- Ag2 I3 in R-3c, rhombohedral: PBE+SOC theoretical electronic band gap 0.00 eV
- Al5 As3 Ga1 P3 in P3m1, trigonal: r²SCAN volume 21.6 Å³ per atom
- HfZrO4 in Pc, -1% biaxial strain in the (001) plane: PBEsol (remark: doubtful) me* 1.98 mₑ
- Cs2 Cu1 F6 Sb1 in P4/mmm, tetragonal, P = 2.5 GPa: AM05 volume 17.9 Å³ per atom
- Os1 P1 Ti1 in P-62m, hexagonal: r²SCAN volume 13.9 Å³ per atom
- Al2 Ca1 Hf1 O6 in Imm2, orthorhombic: PBEsol theoretical electronic band gap 4.22 eV
- Cd4SnSiO8 in F-43m: SevenNet-l3i5 (machine-learned potential) (remark: without LO-TO splitting) top zone-centre optical mode 733 cm^-1
- Hf1 O3 Zn1 in R3c, rhombohedral, (11-20) plane strained biaxially by +2%, remaining dimensions unchanged: PBE (remark: doubtful: a control may not isolate what it is meant to, or may not be quite as described) me* 0.38 mₑ